First-principles data

compound; space group; theory; result
monoclinic Tl2WCl8; C2/m, no. 12; r2SCAN+rVV10; "average partial charge on thallium by Bader partitioning 0.79 e; average partial charge on tungsten by Bader partitioning 2.45 e; average partial charge on chlorine by Bader partitioning -0.50 e"
rhombohedral Sc4Rh2PdZn; R-3m, no. 166; DFT (r2SCAN); bulk modulus K 123 GPa
orthorhombic RbAs; P2_12_12_1, no. 19; hybrid DFT (HSE06); calculated band-gap energy 1.29 eV
cubic VRhIrZn; F-43m, no. 216; DFT (r2SCAN); "intensity reflection coefficient at 450 nm 61 %; intensity reflection coefficient at 550 nm 56 %; intensity reflection coefficient at 633 nm 58 %; intensity reflection coefficient at 650 nm 58 %"
Ti2Ru3Ge; Cmmm; DFT (r2SCAN); "magnitude of C_Q(Ge) 27.0 MHz; highest pure quadrupole resonance frequency of germanium 4.49 MHz"
Rh3AuAl4; P4/mmm; DFT (r2SCAN); DOS at E_F 0.24 per eV per atom
cubic Cu3Ir4O12; Im-3, no. 204; r2SCAN+U; "optical dielectric constant (real part, 633 nm) 4.3; ε_2 at 633 nm 2.5"
cubic Ba4CrTa3O12; Im-3m, no. 229; r2SCAN+U; "Cr-site μ_spin magnitude (incl. SOC) 2.31 μB; Ta-site μ_spin magnitude (incl. SOC) 0.21 μB; total spin moment (SOC included) 1.18 μB per formula unit"
triclinic MgAl2Si6O16; P1, no. 1; r2SCAN shifted to the HSE06 gap; "refractive index at 589 nm for light polarized at 35° to a 1.50; n (λ = 589 nm, E at 23° to b) 1.51; index of refraction at 589 nm for light polarized 37° from the c-axis 1.51"
YPtAl3; Pnma; DFT (r2SCAN); "lightness (L*) 76; a* coordinate in CIELAB color space 2; b* coordinate in CIELAB colour space 4; CIE 1976 a,b chroma 5"
trigonal CaBiSbO6; P-31c, no. 163; DFT (r2SCAN); "electron DOS mass m_de 0.48 m₀; N_C (300 K) 8.2e+18 per cm³; energy separation between the two lowest conduction bands 0.58 eV; hole effective mass m_h* 5.0 m₀; effective hole mass for density of states calculations 8.1 m₀; effective density of states in the valence band at 300 K 5.7e+20 per cm³"
orthorhombic TiNi2Ga2; Pmmn, no. 59; DFT (r2SCAN); "Ti-site V_zz -3.84 ×10²¹ V/m²; Ti-site field-gradient asymmetry parameter 0.63; magnitude of C_Q(Ti) 23.0 MHz; highest pure quadrupole resonance frequency of titanium 4.72 MHz"
monoclinic Sr3NiInO6; C2/c, no. 15; r2SCAN+U; "effective density of states in the valence band at 300 K 2.2e+20 per cm³; E(VB) − E(VB−1) in the spin channel of the valence-band maximum 0.00 eV; energy separation between the spin-up and spin-down valence-band maxima 0.73 eV"
Sc4Ru3Ir; I4/mmm; DFT (r2SCAN); "interband imaginary permittivity ε″ at 3 eV 12; interband imaginary permittivity ε″ at 5 eV 14"
trigonal AgTi3S6; P-31c, no. 163; DFT (r2SCAN); DOS at E_F 0.41 per eV per atom
EuC10; Im-3; DFT (r2SCAN); "C_abs/V of a small sphere in water (400–700 nm) 24 μm²/μm³; C_abs/V of a small sphere in water (700–1350 nm) 3.9 μm²/μm³"